Simulation summary

According to DFT (PBEsol), NaH (space group Fm-3m) has a lattice parameter a of 4.792 Å. Experimentally, NaH (Fm-3m) has a = 4.88 Å (rock salt, X-ray diffraction).
At the DFT (PBEsol) level, face-centered cubic palladium shows a lattice parameter a of 3.875 Å, a volumetric mass density of 12.15 g/cm3, an avg. NN distance r_NN of 2.740 Å and an average nearest-neighbor distance around Pd (CN = 12) of 2.740 Å. Experiment gives Pd (Fm-3m) a = 3.89 Å (fcc, 298 K) and a density of 12.02 g/cm³ (cubic, 293 K).